Calculated properties

As measured, KSn2Se4 (monoclinic) has a density of 4.38 g/cm³ (single crystal, calculated from X-ray cell).
Task: estimate the r2SCAN+rVV10 result for KSn₂Se₄ (#8).
Answer: calculated density 4.35 g/cm³, E_compound − E_competing phases 17 meV atom⁻¹ and cohesive energy 3.37 eV atom⁻¹

When Na0.5Bi0.5TiO3 (alloy, rhombohedral perovskite, R3c) is measured, the density is 6.01 g/cm³ (ceramic, X-ray density, powder XRD Rietveld).
Q: What does r2SCAN give for NaBiTi2O6 (Pmc21)?
A: The calculated density is 6.07 g/cm³, the E_compound − E_competing phases is 0 meV atom⁻¹ and the cohesive energy is 5.63 eV atom⁻¹.

Task: estimate the r2SCAN result for RbIn₂Ga₂P₂ (#71).
Answer: calculated density 4.46 g/cm³, E_compound − E_competing phases 154 meV atom⁻¹, cohesive energy 2.84 eV atom⁻¹ and D(EF) 0.30 per eV per atom

Task: estimate the r2SCAN+rVV10 result for KSr2SbS4 (Cm).
Answer: calculated density 3.46 g/cm³, E_compound − E_competing phases 35 meV atom⁻¹ and cohesive energy 4.13 eV atom⁻¹

Task: estimate the r2SCAN result for LuIr3Be2 (P6/mmm).
Answer: calculated density 15.12 g/cm³, E_compound − E_competing phases 60 meV atom⁻¹, cohesive energy 6.24 eV atom⁻¹ and D(EF) 0.53 per eV per atom

Q: What does r2SCAN+rVV10 give for La2ThBe3Si3 (P63/mmc)?
A: The calculated density is 5.76 g/cm³, the E_compound − E_competing phases is 2 meV atom⁻¹, the cohesive energy is 5.19 eV atom⁻¹ and the D(EF) is 0.48 per eV per atom.

Task: estimate the r2SCAN+rVV10 result for Pd₃AuTl₂Se (#139).
Answer: calculated density 12.17 g/cm³, cohesive energy 3.79 eV atom⁻¹ and D(EF) 0.241 per eV per atom

Q: What does r2SCAN give for titanite-type CaTiGeO₅ (#14) (no spin)?
A: The calculated density is 4.12 g/cm³ and the cohesive energy is 5.97 eV atom⁻¹.

Task: estimate the r2SCAN+rVV10 result for Zr₂NbIn (#123).
Answer: calculated density 7.68 g/cm³, E_compound − E_competing phases 44 meV atom⁻¹, cohesive energy 5.57 eV atom⁻¹ and D(EF) 0.88 per eV per atom

Q: What does r2SCAN+rVV10 give for K₃Co(OH)₆ (#167)?
A: The calculated density is 2.72 g/cm³, the E_compound − E_competing phases is 17 meV atom⁻¹ and the cohesive energy is 3.80 eV atom⁻¹.

Q: What does r2SCAN+rVV10 give for Pb₂AuI₇ (#2)?
A: The calculated density is 6.48 g/cm³, the E_compound − E_competing phases is -4 meV atom⁻¹ and the cohesive energy is 2.48 eV atom⁻¹.

Task: estimate the r2SCAN result for TiMoRe₂ (#225).
Answer: calculated density 14.23 g/cm³, E_compound − E_competing phases -30 meV atom⁻¹, cohesive energy 6.69 eV atom⁻¹ and D(EF) 0.32 per eV per atom

Task: estimate the r2SCAN result for ordered Ba₀.₅Sr₀.₅Bi (#51).
Answer: calculated density 6.23 g/cm³, E_compound − E_competing phases 32 meV atom⁻¹, cohesive energy 3.13 eV atom⁻¹ and D(EF) 0.30 per eV per atom

Task: estimate the r2SCAN+rVV10 result for HfSb (#194).
Answer: calculated density 10.16 g/cm³, E_compound − E_competing phases 49 meV atom⁻¹, cohesive energy 5.34 eV atom⁻¹ and D(EF) 0.53 per eV per atom

In the lab, CaTe (Fm-3m) shows a density of 4.33 g/cm³ (B1) and a cohesive energy of 662 kJ/mol (heats of formation).
Task: estimate the r2SCAN+rVV10 result for rock-salt CaTe (#225).
Answer: calculated density 4.35 g/cm³ and cohesive energy 4.29 eV atom⁻¹

Q: What does r2SCAN+rVV10 give for CsAgMgTe2 (P21/c)?
A: The calculated density is 5.27 g/cm³, the E_compound − E_competing phases is 58 meV atom⁻¹ and the cohesive energy is 3.04 eV atom⁻¹.

Q: What does r2SCAN+rVV10 give for GaAlHfS₅ (#164)?
A: The calculated density is 4.32 g/cm³, the E_compound − E_competing phases is 19 meV atom⁻¹ and the cohesive energy is 4.91 eV atom⁻¹.

Q: What does r2SCAN give for Na₃N (#221)?
A: The calculated density is 1.32 g/cm³, the cohesive energy is 1.81 eV atom⁻¹ and the D(EF) is 0.106 per eV per atom.

Task: estimate the r2SCAN result for SrPt₃Si₂ (#191).
Answer: calculated density 11.45 g/cm³, cohesive energy 5.59 eV atom⁻¹ and D(EF) 0.60 per eV per atom

Q: What does r2SCAN give for AgAlSiTe₄ (#82)?
A: The calculated density is 4.98 g/cm³, the E_compound − E_competing phases is 7 meV atom⁻¹ and the cohesive energy is 3.17 eV atom⁻¹.

Task: estimate the LDA result for PdBiSb (#139).
Answer: calculated density 10.07 g/cm³ and D(EF) 0.51 per eV per atom

Measurements on KCd4V3O12 (distorted scheelite type, Cc) find a density of 4.95 g/cm³ (single crystal).
Q: What does r2SCAN+rVV10 give for KCd₄V₃O₁₂ (#15)?
A: The calculated density is 5.03 g/cm³, the E_compound − E_competing phases is -7 meV atom⁻¹ and the cohesive energy is 4.90 eV atom⁻¹.

Q: What does r2SCAN+rVV10 give for NaAl5Ge (Amm2)?
A: The calculated density is 2.91 g/cm³, the E_compound − E_competing phases is 113 meV atom⁻¹, the cohesive energy is 3.41 eV atom⁻¹ and the D(EF) is 0.29 per eV per atom.

Q: What does r2SCAN give for LiGaTeS (#33)?
A: The calculated density is 3.94 g/cm³, the E_compound − E_competing phases is 19 meV atom⁻¹ and the cohesive energy is 3.36 eV atom⁻¹.

Task: estimate the r2SCAN result for Li19Nb3Rh2Te5 (P4mm).
Answer: calculated density 3.47 g/cm³, E_compound − E_competing phases 26 meV atom⁻¹, cohesive energy 3.13 eV atom⁻¹ and D(EF) 0.26 per eV per atom

Q: What does r2SCAN give for Be4SiC3 (R-3m)?
A: The calculated density is 2.95 g/cm³ and the cohesive energy is 5.38 eV atom⁻¹.

Q: What does PBEsol give for CaZrB₄ (#191)?
A: The calculated density is 4.40 g/cm³ and the D(EF) is 0.30 per eV per atom.

Q: What does r2SCAN+D4 give for Hg₂WO₄ (#15)?
A: The calculated density is 9.54 g/cm³ and the E_compound − E_competing phases is -24 meV atom⁻¹.

Experimentally, CsPbF3 (Pm-3m) has a density of 6 g/cm³.
Task: estimate the rev-vdW-DF2 result for rhombohedral CsPbF₃.
Answer: calculated density 5.91 g/cm³ and E_compound − E_competing phases -15 meV atom⁻¹

Task: estimate the r2SCAN+rVV10 result for Cs₂AgPS₄ (#5).
Answer: calculated density 3.63 g/cm³, E_compound − E_competing phases 32 meV atom⁻¹ and cohesive energy 3.47 eV atom⁻¹

Task: estimate the r2SCAN+rVV10 result for K₂TiS₃ (#15).
Answer: calculated density 2.37 g/cm³, E_compound − E_competing phases -37 meV atom⁻¹ and cohesive energy 4.27 eV atom⁻¹

In the lab, CaAl2 (Fd-3m) shows a density of 2.405 g/cm³ (X-ray density).
Task: estimate the r2SCAN result for C15 CaAl₂ (#227).
Answer: calculated density 2.46 g/cm³ and D(EF) 0.42 per eV per atom